Calculations on a La substitutional on Zr in ordered Hf0.5Zr0.5O2 in Pc, no. 7 (polar orthorhombic phase, Hf and Zr in alternate (001) planes, charge +1, spin 1, about C1 symmetry, nucleus: Zr with 7 O at 2.02 to 2.28 Å, 6.76 Å from the atom with the most spin) with r²SCAN on HSE06 geometries (remark: a lower, rearranged state exists; the defect's images may have set the spin's place; the isotropic part lacks core polarization; in a test radical the isotropic part was over 25% off the all-electron value) yield an axial hyperfine parameter b of ⁹¹Zr (defined by A∥ = a + 2b) of -0.42 MHz.

Calculations on the H-F pair (H(i)–F(O)) in monoclinic ZrO2 (charge +1, spin 1/2, on the O site with 3 Zr at a mean 2.09 Å, about C1 symmetry, nucleus: Zr with 6 O at 2.11 to 2.21 Å and 1 F at 2.23 Å, with the most spin) with HSE06 (remark: hardly checked against measurements for such a metal; this charge is never the stable one; the orbital term is left out, and may be large; the isotropic part lacks core polarization) yield an axial hyperfine parameter b of ⁹¹Zr (defined by A∥ = a + 2b) of -13.7 MHz.

With HSE06, we obtain for a Si-site vacancy in zircon (ZrSiO4) (charge -1, spin 1/2, about C1 symmetry, nucleus: Zr with 8 O at 1.98 to 2.39 Å, 3.21 Å from the atom with the most spin) (remark: the state is in doubt; the isotropic part lacks core polarization) an axial hyperfine parameter b of ⁹¹Zr (defined by A∥ = a + 2b) of 0.13 MHz.